First-principles data

We ran r²SCAN+rVV10 on Ta3Al3Bi4 (C2/m) and found that its mass per unit volume is 10.09 g/cm³, its signed distance to the hull of all other phases (positive above) is 104 meV atom⁻¹, its cohesive energy per atom is 4.73 eV/atom and its density of states at the Fermi level is 0.38 per eV per atom. When LaGa2P3 (P3m1) is calculated with r²SCAN+rVV10, the net spin moment is 0.01 μB/atom.